DFT results

According to HSE, an O vacancy near the interface of SiO₂ on the polar faces of Al₀.₂₅Ga₀.₇₅N (within amorphous SiO₂, 1.4 Å from interface 1 (Al₀.₂₅Ga₀.₇₅N (0001), metal face, against SiO₂), site bound to 1 Ga + 2 Si) (remark: one site in one model; a metastable level; includes a wider rearrangement of the stack; the carrier is trapped on other atoms nearby; not converged with the cell's size; this method missed its lab check) has a Fermi level position above the Al₀.₂₅Ga₀.₇₅N VBM where the stable charge state changes between +2 and +1 of 2.84 eV, a (+2/+1) charge transition level below the CBM of Al₀.₂₅Ga₀.₇₅N of 0.88 eV, an ε(+2/+1) − E_VBM, a-SiO₂ of 3.84 eV, a CTL (+2/+1) depth below the a-SiO₂ CBM of 3.63 eV, a Fermi level position above the Al₀.₂₅Ga₀.₇₅N VBM where the stable charge state changes between +1 and 0 of 2.81 eV and a (+1/0) charge transition level below the CBM of Al₀.₂₅Ga₀.₇₅N of 0.91 eV.

According to r²SCAN, an N dangling bond (backed by two Si) with added F near the interface of Si3N4 on the polar faces of Al0.25Ga0.75N (1.8 Å into the amorphous Si3N4 from interface 2, the N face, (000-1), of Al0.25Ga0.75N against Si3N4) (remark: one site in one model; one charge is only metastable; a lower structure may be missing; the passivant doesn't stay bonded at the defect; the defect moves or rebonds away from this site; a nearby site is lower; a lower state of another sort isn't counted; the same calculation in HSE06 missed its lab check) has a Fermi level position above the Al₀.₂₅Ga₀.₇₅N VBM where the stable charge state changes between -1 and -2 of -1.24 eV.